{"compound": "short-circuited Mo(110)/wurtzite Al₀.₆₇Sc₀.₃₃N(0001)/Mo(110) capacitor", "system": "8 cation planes thick, ordered alloy with zigzag chains of the rarer cation, bcc Mo strained to fit the film, abrupt single-domain model, with 1/3 N removed and 1/3 O added for each outermost cation at its top interface, polarized away from the top interface", "method": "PBEsol with a finer k-mesh on r²SCAN+rVV10 geometries", "remark": "not checked against measurements; includes any change in the interface's reconstruction", "energy change from the stoichiometric interface, relative to N₂ and O₂ at 0 K, uncorrected [eV per N replaced]": -2.47}
{"compound": "zinc-blende SiGe", "system": "nearest-neighbor Hᵢ–C_Si pair, an ordered alloy, charge 0, C3v symmetry, atom: the defect's C, with 1 H and 3 Ge as neighbours", "method": "r2SCAN meta-GGA", "highest single-atom vibrational wavenumber with all other atoms frozen [cm^-1]": 869, "middle principal Einstein frequency of the atom with the rest of the lattice held fixed [cm^-1]": 569, "Einstein-oscillator wavenumber ν̃_E for one atom vibrating along its axis of smallest force constant in an otherwise rigid lattice [cm^-1]": 569}
{"compound": "reaction ReCl₅(g) + SiH₄(g) → Re(SiH₃)Cl₄(g) + HCl(g)", "method": "PW6B95-D3(BJ)//ωB97X-D3(BJ)", "remark": "not checked against measurements; strong spin-orbit coupling is left out", "transition-state enthalpy relative to the separated reactants at 298 K for the triplet pathway [kJ/mol]": 90.8}
{"compound": "hydrogen-passivated Si(100)-2×1 surface with a single H on every dimer atom", "system": "F atom (in C5HCuF6O2; bonded to C; one of 6 alike) of the adsorbed product of the step Si-H* + Cu(hfac)2 → Si-Cu(hfac)* + Hhfac, coverage 0.85 per nm²", "method": "r²SCAN ΔSCF on r²SCAN+rVV10 geometries", "remark": "its lab check passed, but had no case like this; the product may have lower forms", "F 1s binding energy (referenced to the vacuum level of the adsorbate-free surface, calibrated to one measured line) [eV]": 692.71}
{"compound": "CH₃O on Ru(10-15) with 1.2 chd nm⁻² preadsorbed", "system": "1.69 nm² cell, chd: 1,3-cyclohexadiene", "method": "rev-vdW-DF2", "net Bader charge of the adsorbate [e]": -0.49, "work function change upon adsorption, ΔΦ [eV]": -0.10, "top harmonic vibrational frequency of the adsorbed species [cm^-1]": 2984}
{"compound": "AlN", "system": "Ti_Al center, charge -1, spin 1, about C3v symmetry, nucleus: Al with 4 N at 1.83 to 1.90 Å, 3.15 Å from the atom with the most spin, mean of 6 alike", "method": "r²SCAN on HSE06 geometries", "remark": "the isotropic part lacks core polarization", "isotropic ²⁷Al HFCC [MHz]": 9.94, "axial part b of the aluminum-27 hyperfine interaction (A∥ = A_iso + 2b) [MHz]": 0.65}
{"compound": "amorphous oxide of In and Zn in the atomic ratio 2:1", "system": "In atom (bonded to 6 O; 3.30 Å from the defect) at interstitial H (charge +1; as a hydroxyl; nearest metals In at 2.6 Å, In at 2.7 Å, In at 2.7 Å, Zn at 2.8 Å and In at 2.9 Å)", "method": "LAK on r²SCAN geometries", "remark": "such values missed their lab check, which had only other elements; a learned potential made the glass; includes a lasting rearrangement of the glass", "¹¹⁵In C_Q [MHz]": 180}
{"compound": "α-cristobalite SiO2(101) with 4.9 single silanols per nm²", "system": "reaction O-GaCl2* + H → O-GaCl* + HCl (ligand's removal by a hydrogen atom; following O-H* + GaCl3 → O-GaCl2* + HCl; the grafted Ga is bonded to one O and one OH of the surface), 1.63 nm² cell", "method": "rev-vdW-DF2//r²SCAN+rVV10", "remark": "not checked against measurements", "activation energy from the adsorbed state [eV]": 0.16, "transition-state energy relative to the separated reactants [eV]": 0.07, "reverse activation barrier measured from the adsorbed final state [eV]": 0.76, "E_a,overall incl. desorption (largest energy increase from any state to a later one) [eV]": 0.37}
{"compound": "amorphous In-Ga-Zn oxide (In:Ga:Zn = 2:1:1)", "system": "Ga atom (bonded to 4 O; to 5 O without the defect; 3.07 Å from the defect) at an O vacancy holding two H (charge 0; as two H on metals; the missing O was bonded to 1 In, 2 Ga and 1 Zn; nearest metals Ga at 1.7 Å, Zn at 1.8 Å, In at 2.2 Å, Ga at 3.1 Å and In at 3.7 Å)", "method": "r2SCAN meta-GGA", "remark": "such values missed their lab check; a learned potential made the glass", "C_Q (e²qQ/h) of ⁷¹Ga [MHz]": 20.6, "asymmetry η_Q of the quadrupole coupling tensor": 0.61}
{"compound": "the reaction Cu(hfac)(cod)* → Cu(CF3C(O)CC(CF3)O)(cod)* + H* on Al-terminated θ-CuAl2(001) precovered with 15.9 Al per nm²", "system": "1.83 nm² cell, cod: 1,5-cyclooctadiene, hfac: hexafluoroacetylacetonate", "method": "harmonic transition-state theory on rev-vdW-DF2", "remark": "this method missed its lab check on clean surfaces' barriers; the surface itself rearranges; may be too fast, as any rise to the separated fragments isn't counted", "log10 of the forward rate constant in s⁻¹ at 200 °C": -10.7, "log10 of the forward rate constant in s⁻¹ at 300 °C": -6.6, "log10 of the forward rate constant in s⁻¹ at 400 °C": -3.7, "log10 of the reaction probability per gas-surface collision at 300 °C": -0.4}
{"compound": "α-In₂Se₃-type Ga₂SeTe₂ QL, atomic order Se-Ga-Te-Ga-Te (bottom first)", "system": "the polar form is the one with its fourfold metal below, uniform polarization reversal at fixed lattice", "method": "GGA-PBEsol", "remark": "not checked against measurements; rough, as the gap is nearly or fully closed; the gap closes away from the polar form, so it's sensitive to the k-mesh", "forward switching barrier from the polar form [meV per 5-atom cell]": 63.10, "reversed-to-polar switching barrier [meV per 5-atom cell]": 9.15}
{"compound": "a free-standing (101) film of 8 cation layers cut from polar orthorhombic (Pca21) ZrO2", "system": "polar axis c, with 1 × (O added as a peroxide) on each face per 37 Å² cell", "method": "r²SCAN+rVV10", "remark": "not checked against measurements; it may have no barrier to the lower form; only metastable", "interplanar spacing of cation planes 1 and 2, indexed from the surface the polarization points toward [angstrom]": 1.746, "interplanar spacing of cation planes 2 and 3, indexed from the surface the polarization points toward [angstrom]": 1.899, "interplanar spacing of cation planes 3 and 4, indexed from the surface the polarization points toward [angstrom]": 1.876, "interplanar spacing of cation planes 4 and 5, indexed from the surface the polarization points toward [angstrom]": 1.838, "interplanar spacing of cation planes 5 and 6, indexed from the surface the polarization points toward [angstrom]": 1.885, "interplanar spacing of cation planes 6 and 7, indexed from the surface the polarization points toward [angstrom]": 1.944}
{"compound": "surface-hydroxylated α-Al₂O₃(0001) with bridge-bonded OH at an areal density of 15.3 nm⁻²", "system": "band of the bend of OH bonded to two Al (the highest in wavenumber of 4 such; one mode per cell) at the reacting site after the step O-SiMe3* + AlMe3 → O-AlMe2* + SiMe4 (earlier: SiMe3(NMe2) binds at O-H and loses NMe2 as HNMe2), 1.4 nm² cell", "method": "rev-vdW-DF2", "remark": "such values missed their lab check in r2SCAN+rVV10; the product may have lower forms", "harmonic frequency [cm^-1]": 1007}
{"compound": "O interstitial defect near the Al₂O₃–Al₀.₂₅Ga₀.₇₅N(0001) interface", "system": "0.5 Å into the Al0.25Ga0.75N from interface 1, the Ga face, (0001), of Al0.25Ga0.75N against Al2O3, bonded to 1 Al + 3 Ga at charge +2, bonded to 1 Al + 2 Ga at charge -2", "method": "HSE06 hybrid DFT", "remark": "one site in one model; the defect moves or rebonds away from this site", "total spin magnetization in charge state +2 [Bohr magnetons]": 2, "nearest-neighbor distance of the O atom, to Al, charge state +2 [angstrom]": 1.879, "IAO charge of the O atom, charge state +2 [e]": -0.74, "largest Hirshfeld-projected spin on any one atom, an N atom, charge state +2 [Bohr magnetons]": 0.78}
{"compound": "amorphous Ga-Zn oxide (Ga:Zn = 1:2)", "system": "O atom (bonded to 2 Ga and 1 Zn; 3.07 Å from the defect) at an O vacancy holding one H (charge +1; as H on metal; the missing O was bonded to 1 Ga and 2 Zn; nearest metals Ga at 1.8 Å, Zn at 1.9 Å, Zn at 2.6 Å, Zn at 3.4 Å and Ga at 3.4 Å)", "method": "r2SCAN meta-GGA", "remark": "such values missed their lab check; a learned potential made the glass", "nuclear quadrupole coupling constant C_Q of ¹⁷O [MHz]": 4.55, "asymmetry η_Q of the quadrupole coupling tensor": 0.59}
{"compound": "amorphous HfO2 with 6.7 OH per nm², then modified (added HCl: 0.8 per nm²)", "system": "recoil ejection of Cl from the surface, kick along the outward normal to the Cl atom, which has 1 Cl-Hf bond to the surface and lies 1.27 Å below the highest atom, 1.19 nm² cell at 0 K, one trajectory after a recoil of 6.928 eV", "method": "r²SCAN molecular dynamics", "remark": "a learned potential made the glass", "magnetization integrated over the atomic spheres of the Cl at 8.7 fs [Bohr magnetons]": 0.00, "magnetization integrated over the atomic spheres of the Cl at 17.7 fs [Bohr magnetons]": 0.00, "magnetization integrated over the atomic spheres of the Cl at 26.7 fs [Bohr magnetons]": 0.00, "magnetization integrated over the atomic spheres of the Cl at 35.7 fs [Bohr magnetons]": 0.00, "magnetization integrated over the atomic spheres of the Cl at 46.2 fs [Bohr magnetons]": 0.00, "magnetization integrated over the atomic spheres of the Cl at 56.7 fs [Bohr magnetons]": 0.00}
{"compound": "migration of the O atom from a deeper site toward the Al-terminated (110) surface of Al₃Ti", "system": "the most weakly bound atom of an adsorbed layer of 5.7 O atoms/nm² (4 per cell), with the others left on the surface, from its most stable site up to 2.15 Å deep to that on the surface", "method": "r²SCAN+rVV10 on rescaled rev-vdW-DF2 geometries", "remark": "not checked against measurements; a lower minimum on the inner side makes the barrier from there higher; the highest saddle may be that of a move along the surface; the saddle leads to a state with another adatom moved; not the effective barrier, as the route passes a lower minimum that would trap the atom", "saddle-point energy relative to the initial site, ZPE not included [eV]": 0.36}
{"compound": "In-Ga-Zn oxide (amorphous, 3:2:1 metal atomic ratio)", "system": "O atom (bonded to 3 In and 1 Ga; to 4 In without the defect; 1.91 Å from the defect) at an O vacancy (charge +2; the missing O was bonded to 1 In and 2 Ga; nearest metals In at 2.3 Å, Ga at 2.3 Å, Ga at 2.4 Å, In at 2.9 Å and In at 3.4 Å)", "method": "LAK on r²SCAN geometries", "remark": "such values missed their lab check; a learned potential made the glass; includes a lasting rearrangement of the glass", "nuclear quadrupole coupling constant C_Q of ¹⁷O [MHz]": -2.44}
{"compound": "TaN", "space_group": "#225", "system": "substrate-free layer, 1.87 nm thick, parallel to the (110) plane, 12 atomic layers, 300 K, current along [001]", "method": "r2SCAN meta-GGA", "remark": "not checked against measurements; magnetic here, unlike the bulk, perhaps spuriously", "ballistic conductance per unit width [G₀/nm]": 14.6, "area-normalized ballistic conductance [×10¹⁵ S/m²]": 0.606, "ballistic conductance per unit area relative to bulk": 0.408, "bulk-normalized conductivity (CRTA, same τ as bulk)": 0.196, "percentage of ballistic conductance carried by majority-spin electrons [%]": 49}
{"compound": "initially bare amorphous InGaZnO₄, with O replaced by 2 Cl at 0.9 per nm²", "system": "recoil ejection of ZnCl from the surface, kick along the outward normal to the group ZnCl as a whole with ligands that it shared with its neighbours, which has 2 Zn-O, 1 Zn-Cl and 1 Cl-Zn bonds to the surface and whose Zn lies 1.37 Å below the highest atom, 1.16 nm² cell at 0 K, one trajectory after a recoil of 12.04 eV", "method": "r²SCAN molecular dynamics", "remark": "a learned potential made the glass", "highest force resisting detachment of ZnCl from the surface [eV/Å]": 2.89, "height gain of the ZnCl at peak restoring force [angstrom]": 2.64, "polar emission angle of ZnCl on clearing the surface [degrees]": 44, "lateral center-of-mass kinetic energy of ZnCl upon detachment from the surface [eV]": 1.38, "rotational and vibrational kinetic energy of ZnCl on leaving the surface [eV]": 0.62, "kinetic energy in the slab upon escape of the ZnCl species [eV]": 1.08}
{"compound": "In-Ga-Zn oxide (amorphous, 5:1:3 metal atomic ratio)", "system": "O atom (neighbours Zn at 1.96 Å (which has 3 O), Zn at 2.05 Å (5 O), In at 2.13 Å (6 O), In at 2.28 Å (5 O); 2.53 Å from the defect) at an O vacancy with one H 3.0 Å away (charge -1; as H on metal; the missing O was bonded to 1 Ga and 2 Zn; the metals nearest to the vacant site are Ga at 1.6 Å, Zn at 1.7 Å, Zn at 2.0 Å, Zn at 3.0 Å and Zn at 3.2 Å)", "method": "r2SCAN meta-GGA", "remark": "not checked against measurements; a learned potential made the glass; it may ionize in a larger cell; metals trap two of the electrons, and in HSE06 such forms are almost never as stable as charge +1; without the cell's charged background, about 0.2 eV higher per unit of positive charge; with the core hole its sign may differ", "initial-state ΔBE(O 1s) vs. the O mean in the defect-free film [eV]": -0.45, "ΔE_B(O 1s, initial state) with respect to the same site in the defect-free cell [eV]": -0.70}
{"compound": "F substituting for S in free-standing monolayer 2H-WS₂", "method": "HSE06 hybrid DFT", "remark": "a charge is only barely stable; such values missed their lab check", "ε(−1/0) − E_v [eV]": 2.27, "E_c − ε(−1/0) [eV]": 0.09, "CTL (0/-1) w.r.t. vacuum [eV]": -3.84}
{"compound": "LaF3(0001)", "system": "ligand transfer F* + HCOOH → HCOO* + HF, which hands HCOO to a top La atom (originally bonded to 9 F), 1.33 nm² cell", "method": "r²SCAN+rVV10", "remark": "the saddle may be that of another motion", "zero-point energy contribution to the activation energy from the adsorbed state [eV]": -0.05, "ZPE correction to the transition-state energy (vs. separated reactants) [eV]": 0.00}
{"compound": "fluorinated m-ZrO₂(-111), F areal density 18.0 × 10¹⁴ cm⁻²", "system": "reaction ZrCl* + F* + SiCl4(g) → ZrCl2* + SiFCl3(g) at a top Zr atom (originally bonded to 6 F; already out on the surface, 6.4 Å from its lattice site), in a rebuilt form of the surface, 1.33 nm² cell", "method": "HSE06-D3(BJ)//r²SCAN+rVV10", "remark": "not checked against measurements; the surface has many rebuilt forms, and lower ones may exist; the surface is metastable, as it has a lower form", "reaction energy for uptake of the ligand [eV]": -0.27}
{"compound": "tin silicate model compound SiF₃-OSn(OH)₃ undergoing Si–O cleavage by OH⁻ in aqueous medium", "system": "3 further explicit waters, etchant at 1 mol/L, an alternative to the lowest path found, associative path", "method": "ωB97M-V/C-PCM//B3LYP-D4", "remark": "this method missed its lab check; the metal has fewer neighbors than in many solids, so may react far more easily than its film; the metal may hold too few waters; forms with a further bridge, which can be much lower, were left out", "Gibbs free energy barrier at 25 °C (largest rise from the reactants or any preceding minimum) [kJ/mol]": 40.0}
{"compound": "Ni₃Si", "space_group": "#221", "system": "vacancy-assisted Cr migration, on Ni's site, paired with a vacancy of Ni", "method": "optB86b-vdW on r²SCAN geometries", "remark": "the same calculation in r2SCAN missed its lab check; an upper bound", "activation energy of diffusion at a fixed vacancy concentration [eV]": 0.92}
{"compound": "HF₂⁻-induced rupture of the Si–Si bond in the model silicon cluster SiH₃-SiH₃ in water", "system": "1 further explicit water, etchant at 1 mol/L, associative path", "method": "ωB97M-V/SMD//B3LYP-D4", "remark": "this method missed its lab check; with so few waters the separated reactants lie too high, so the etchant seems too reactive", "electronic energy of the reactant complex relative to the isolated reactants [kJ/mol]": -11.3, "adduct-intermediate electronic energy measured from the reactants at infinite separation [kJ/mol]": 12.8, "SCF energy of TS2 relative to the separated reactants, Si-Si bond rupture with 2 H transfers [kJ/mol]": 65.7, "electronic energy of the post-reactive complex measured from the reactants at infinite separation [kJ/mol]": -131.1}
{"compound": "monoclinic P21/c ZrO₂ doped with 6.25% Sn on the cation sites", "system": "clamped to the polar phase's (001) plane at 0% biaxial strain, in its own lowest orientation, one quasi-random Zr30Sn2O64 cell", "method": "r²SCAN+rVV10", "mass density ρ [g/cm3]": 5.965, "effective polar phonon frequency ω_eff [cm^-1]": 348}
{"compound": "acid hydrolysis of the Hf–O bond in the HfO₂ cluster model Hf(OH)F₂-OHf(OH)₃ by aqueous H₃O⁺", "system": "3 further explicit waters, etchant at 1 mol/L, hydrolysis", "method": "ωB97M-V/SMD//B3LYP-D4", "remark": "this method missed its lab check; the metal has fewer neighbors than in many solids, so may react far more easily than its film; the metal may hold too few waters; ωB97M-V's barriers on metals are below measured ones; forms with a further bridge, which can be much lower, were left out", "Gibbs free energy barrier at 25 °C (largest rise from the reactants or any preceding minimum) [kJ/mol]": 69.7, "log10 of the Eyring rate constant per bond (s⁻¹) at 25 °C and 1 M etchant": 0.6}
{"compound": "MoI₂ + H → MoI + HI reaction with all species adsorbed on Mo(111)", "method": "optB88-vdW//rev-vdW-DF2", "remark": "the same calculation in rev-vdW-DF2 missed its lab check", "activation barrier with respect to the separately adsorbed reactants [eV]": 2.52}
{"compound": "V substituted at the Ru position in non-crystalline Ru₃₇Ta₃₇N₂₆", "system": "mean over sites", "method": "r2SCAN meta-GGA", "remark": "not checked against measurements; a learned potential made the glass; only 1 site gave a value; sites were chosen for an easy hop of the host's atom", "defect-pair binding energy with a neighbouring V_Ru (positive: attractive, negative: repulsive) [eV]": 0.49, "activation energy offset from ruthenium self-diffusion by vacancy hopping (migration energy difference minus vacancy binding energy) [eV]": -1.04}
{"compound": "In-Ga-Zn oxide (amorphous, 2:3:1 metal atomic ratio)", "system": "O atom (of those within 4 Å) whose 1s level changes most at interstitial H (charge -1)", "method": "LAK on r²SCAN geometries", "remark": "such values missed their lab check; a learned potential made the glass; some sites aren't minima in HSE06; some sites include a lasting rearrangement of the glass; most sites probably have a lower form", "average magnitude of C_Q = e²qQ/h for ¹⁷O across 32 sites [MHz]": 4.16, "smallest absolute ¹⁷O quadrupole coupling constant C_Q among 32 sites [MHz]": 1.35, "¹⁷O C_Q magnitude (max of 32 sites) [MHz]": 6.99, "¹⁷O C_Q magnitude std. dev. (1σ, 32 sites) [MHz]": 1.22, "site-averaged magnitude of C_Q for ¹⁷O coordinated to 2 In and 1 Ga (4 sites) [MHz]": 3.89, "site-averaged magnitude of C_Q for ¹⁷O coordinated to 3 In and 1 Ga (3 sites) [MHz]": 2.80}